Calculated properties

compound & space group & case & functional & remark & result \\
\hline
W$_{2}$Ta$_{2}$S$_{5}$Se$_{3}$ & No. 156 & - & PBE+D3(BJ) & - & density of states within about 0.4 eV of the Fermi level 0.347 states/eV per atom \\
CdMnPI & No. 8 & under biaxial strain of -1% in the (001) plane & optB86b-vdW & - & density of states within about 0.4 eV of the Fermi level 0.404 states/eV per atom; largest spin moment on one atom 3.246 μB \\
Fe$_{2}$GeS$_{4}$ & No. 227 & under biaxial strain of +1.6% in the (001) plane & DFT (PBEsol) & - & density of states within about 0.4 eV of the Fermi level 0.591 states/eV per atom; energy relative to the unstrained cell 3.936 meV/atom; mean in-plane stress, positive in tension 2.537 GPa \\
W$_{3}$ZrSe$_{8}$ (tungsten zirconium selenide) & No. 25 & -1% uniaxial deformation along [001] & DFT (PBEsol) & - & density of states within about 0.4 eV of the Fermi level 0.330 states/eV per atom \\
intermetallic TiTa$_{2}$NbCo$_{8}$ & No. 156 & - & DFT (PBEsol) & - & density of states within about 0.4 eV of the Fermi level 1.409 states/eV per atom; spin polarisation near the Fermi level -6.62 %; largest spin moment on one atom 0.500 μB \\
intermetallic Hf$_{4}$AuAgAl$_{6}$ & No. 12 & under biaxial strain of +2% in the (001) plane & DFT (PBE) & doubtful: the average over energy may be far from the value at the Fermi level itself, and can even change the other way & density of states within about 0.4 eV of the Fermi level 0.654 states/eV per atom \\
Sr3CuFe2O6 & P4/mmm & +1.6% biaxial strain in the (001) plane, other dimensions held & DFT (PBEsol) & - & density of states within about 0.4 eV of the Fermi level 0.416 states/eV per atom; spin polarisation near the Fermi level -61.76 %; largest spin moment on one atom 2.735 μB; mean in-plane stress, positive in tension 4.135 GPa \\
HfTi$_{2}$TaO$_{8}$ (hafnium titanium tantalum oxide) & No. 65 & - & DFT (PBE) & doubtful & density of states within about 0.4 eV of the Fermi level 0.327 states/eV per atom; spin polarisation near the Fermi level 66.60 % \\
SrCa$_{3}$Si$_{8}$ (strontium calcium silicide) & No. 21 & -3.6% strain along the [010] axis, no transverse cell relaxation & r2SCAN+D4 & - & density of states within about 0.4 eV of the Fermi level 0.266 states/eV per atom \\
Nb$_{4}$AlTe$_{8}$ (niobium aluminum telluride) & No. 216 & under biaxial strain of +3% in the (111) plane & rev-vdW-DF2 & - & density of states within about 0.4 eV of the Fermi level 0.545 states/eV per atom \\
SnSi$_{5}$C$_{4}$Ge$_{2}$ & No. 156 & -0.5% uniaxial deformation along [1$\bar{1}$00] & GFN1-xTB (tight binding) & - & density of states within about 0.4 eV of the Fermi level 0.148 states/eV per atom \\
TiMoN$_{2}$ (titanium molybdenum nitride) & No. 12 & - & DFT (PBEsol) & - & density of states within about 0.4 eV of the Fermi level 0.360 states/eV per atom; shear modulus (Hill average) 219.6 GPa; Young's modulus (Hill average) 540.6 GPa \\